Computed values

monoclinic AgZnSO4F (C2/c, no. 15) was studied in optB88-vdW, where its effective mass of electrons equals 0.47 m0. monoclinic YSc3O8 (Cm, no. 8) was studied in LDA, where its effective mass of electrons equals 1.51 m0. Within PBEsol, cubic potassium tantalate (under uniaxial strain of +2% in the [111] direction) is found to have a minimum optical phonon frequency ω_min at the Γ point (imaginary modes negative) of -48.36 cm-1. Within PET-OMAD-S (machine-learned potential), orthorhombic Ga6PAs5 (C222, no. 21) is found to have an atomic volume of 22.2 Å^3/atom.